Simulation summary

crystal & case & method & remark & energy barrier to polarisation reversal, ΔE$_{b}$ [meV per formula unit] \\
\hline
polar orthorhombic ZrO$_{2}$ (space group 29) with cation-site Sr at 3.12% and compensating O vacancies on 1.56% of the O sublattice & (001)-oriented film at 0% biaxial strain, single Zr$_{31}$SrO$_{63}$ special quasirandom structure, lowest unconstrained polarization-switching path found for 32 formula units & HSE06 on r2SCAN+rVV10 geometries & not checked against measurements & 34.6 \\
polar orthorhombic Hf$_{0.5}$Zr$_{0.5}$O$_{2}$ (space group 29) with cation-site La at 6.25% and compensating O vacancies on 1.56% of the O sublattice & (111)-oriented film at -1% biaxial strain, single Hf$_{15}$Zr$_{15}$La$_{2}$O$_{63}$ special quasirandom structure, lowest unconstrained polarization-switching path found for 32 formula units & DFT-LDA & not checked against measurements & 35.7 \\